Calculated properties

- Pb6SnSeTe6 (space group #160): PBE E_form -0.41 eV atom⁻¹
- MgHg4S5 (space group I-4), +3% uniaxial strain along [110]: PET-MAD-S 1.6+D3(BJ) (machine-learned potential) E_strain 1.810 meV per atom, applied uniaxial stress (σ > 0 for tension) 0.864 GPa
- 4H-SiC, initial symmetry P63mc: MEAM (force field) B0 230 GPa; vs expt.: bulk modulus 220 GPa (4H, 300 K, adiabatic, from measured elastic constants)
- BiAl2As (space group #115): PBE lowest Γ-point phonon frequency excluding acoustic modes (imaginary reported as negative) 64.28 cm^-1
- NbCo6Ge4Si2 (space group P-6m2): TPSS (remark: doubtful: it includes the strain energy of another functional's geometry) E_form -0.41 eV atom⁻¹
- HfZrPb2O6 (space group #38): HSE03 calculated bandgap energy 3.49 eV
- Zr2PbSrO6 (space group #25), +1.6% (010) biaxial strain, out-of-plane dimension fixed: HSE06 calculated Eg^dir 4.850 eV
- PtRuHfSi2 (space group #119): MS2 volume per atom 15.2 Å³/atom
- WC-type MoP: SevenNet-l3i5 (machine-learned potential) E_form -0.71 eV atom⁻¹
- GaInSc2S6 (space group #8): HSE06 calculated Eg^dir 2.737 eV
- C15 Ni2Zr: vdW-DF-cx lowest Γ-point phonon frequency excluding acoustic modes (imaginary reported as negative) 86.28 cm^-1
- RbYCr2O6 (space group P4/mmm), -1.2% uniaxial strain along [100]: MACE-MPA-0 (machine-learned potential) E_strain 0.875 meV per atom, applied uniaxial stress (σ > 0 for tension) -2.016 GPa